Computed values

We ran r2SCAN on Zr$_{2}$Rh$_{6}$B in Fm$\bar{3}$m and found that its reflectivity (450 nm) is 55 %, its reflectivity (550 nm) is 49 %, its reflectivity (633 nm) is 51 % and its reflectivity (650 nm) is 51 %.

When Sr$_{2}$NiZn$_{4}$Ga$_{3}$ in P$\bar{4}$m2 is calculated with r2SCAN, the reflectivity (450 nm) is 56 %, the reflectivity (550 nm) is 60 %, the reflectivity (633 nm) is 56 % and the reflectivity (650 nm) is 57 %.

When Ag2ZnAlS4 in #82 is calculated with r2SCAN, the reflectivity (450 nm) is 14 %, the reflectivity (550 nm) is 10 %, the reflectivity (633 nm) is 10 % and the reflectivity (650 nm) is 10 %.

We ran r2SCAN on WFe$_{4}$Al in F$\bar{4}$3m and found that its reflectivity (450 nm) is 61 %, its reflectivity (550 nm) is 58 %, its reflectivity (633 nm) is 58 % and its reflectivity (650 nm) is 59 %.

When Zr$_{4}$Pt$_{2}$N in Fd$\bar{3}$m is calculated with r2SCAN, the reflectivity (450 nm) is 43 %, the reflectivity (550 nm) is 44 %, the reflectivity (633 nm) is 49 % and the reflectivity (650 nm) is 48 %.

We ran r2SCAN on Y$_{4}$CuAl$_{3}$ in P4/mmm and found that its reflectivity (450 nm) is 56 %, its reflectivity (550 nm) is 56 %, its reflectivity (633 nm) is 54 % and its reflectivity (650 nm) is 54 %.

We ran r2SCAN on HfGe$_{2}$ in P6$_{2}$22 and found that its reflectivity (450 nm) is 62 %, its reflectivity (550 nm) is 60 %, its reflectivity (633 nm) is 61 % and its reflectivity (650 nm) is 60 %.

We ran r2SCAN on YCuAg in C2/m and found that its reflectivity (450 nm) is 45 %, its reflectivity (550 nm) is 54 %, its reflectivity (633 nm) is 59 % and its reflectivity (650 nm) is 60 %.

We ran r2SCAN on ZrV$_{2}$B$_{2}$ in I4/mmm and found that its reflectivity (450 nm) is 53 %, its reflectivity (550 nm) is 54 %, its reflectivity (633 nm) is 50 % and its reflectivity (650 nm) is 50 %.

We ran r2SCAN on La$_{2}$AuAl$_{2}$ in C2/m and found that its reflectivity (450 nm) is 56 %, its reflectivity (550 nm) is 55 %, its reflectivity (633 nm) is 56 % and its reflectivity (650 nm) is 55 %.

When Mg$_{2}$PdGa$_{6}$ in C2/m is calculated with r2SCAN, the reflectivity (450 nm) is 71 %, the reflectivity (550 nm) is 73 %, the reflectivity (633 nm) is 73 % and the reflectivity (650 nm) is 73 %.

When CaZrMn$_{4}$Si$_{4}$ in P4/mmm is calculated with r2SCAN, the reflectivity (450 nm) is 47 %, the reflectivity (550 nm) is 50 %, the reflectivity (633 nm) is 49 % and the reflectivity (650 nm) is 50 %.